Computed values

r²SCAN run on K4Hf5O12 (space group P-3m1, No. 164), neutral K-site vacancy (V_K) (site 2 of 2), 42 atoms/cell (remark: doubtful: the moment doesn't fit the electron count, so bands are partly filled on this k-mesh) finished: total magnetization of the cell = 0.876 μ_B, maximum local spin moment = 0.235 μ_B
GGA-PBEsol run on RhGeO4 (space group Cmmm, No. 65), (100) face, 12.6 Å thin film finished: surface formation energy = 1.01 J/m²
r²SCAN run on Mo2Ru3Si3Ge2 (space group P2/m, No. 10), neutral Si-site vacancy (V_Si) (next to 2 Ge, 2 Mo, 6 Ru and 4 Si), 30 atoms/cell finished: electronic density of states near the Fermi level (within about 0.4 eV) = 0.493 states/eV per atom
GGA-PBEsol run on Y2ZnGe (space group C2/m, No. 12) finished: bulk elastic modulus = 74 GPa